First-principles data

Task: estimate the r2SCAN+rVV10 result for MoPtO5 in P-1, No. 2.
Answer: theoretical bandgap energy 0.08 eV